Calculated properties

## Si(111) with one H bonded to every outermost Si atom, etch step (*Si)SiH(OH)2 + HF(g) + H2O(g) → *SiH + H2O(g) + SiHF(OH)2(g) (HF breaking the last Si-Si back bond, with H2O as the proton's relay), in-plane supercell area: 1.15 nm2
transition-state theory on ωB97M-V//r2SCAN+rVV10 with a CCSD(T) cluster correction results
remark: r2SCAN+rVV10 missed its lab check on barriers; a lower path may exist
log10 of the rate constant of crossing the barrier in s⁻¹ (from the adsorbed state, 25 °C): -21.1
log10 of the rate constant of crossing the barrier in s⁻¹ (from the adsorbed state, 250 °C): -7.1
log10 of the rate constant of crossing the barrier in s⁻¹ (from the adsorbed state, 600 °C): 0.3

## α-cristobalite SiO2(101) with single silanols (one OH per surface Si) at 4.9 per nm², reaction O-H* + SiH(NMe2)3 → O-Si(NMe2)3* + H2 (first ligand exchange), 1.63 nm² simulation cell
transition-state theory on ωB97M-V//r2SCAN+rVV10 with a CCSD(T) cluster correction results
remark: r2SCAN+rVV10 missed its lab check on barriers
log10 of the rate constant of crossing the barrier in s⁻¹ (from the adsorbed state, 100 °C): -12.9
log10 of the rate constant of crossing the barrier in s⁻¹ (from the adsorbed state, 200 °C): -7.4
log10 of the rate constant of crossing the barrier in s⁻¹ (from the adsorbed state, 300 °C): -3.8
log10 of the rate constant of crossing the barrier in s⁻¹ (from the adsorbed state, 400 °C): -1.3